DFT (PBEsol) run on TaRhNi2 (space group Amm2), neutral carbon interstitial defect (C_i), 32-atom supercell finished: D(E) averaged from about 0.4 eV below to about 0.4 eV above E_F = 0.526 states/eV per atom